crystal, system, functional, E(triplet) − E(singlet) [kJ/mol]
gaseous Ru(OH)Cl3, -, r2SCAN-D4//ωB97X-D3(BJ), 16.1
gaseous WH2(PH2)Cp, -, PBE0-D3(BJ)//ωB97X-D3(BJ), 17.1
gaseous Mo(NH2)4, -, PBE0-D3(BJ)//ωB97X-D3(BJ), 23.0
gaseous Ni(Me-amd)2, "Me-amd: N,N'-dimethylacetamidinate", PW6B95-D3(BJ)//ωB97X-D3(BJ), 24.0
gaseous Ni(SiClF2)(tmeda)Cl, tmeda: tetramethylethylenediamine, PBE0-D3(BJ)//ωB97X-D3(BJ), -0.7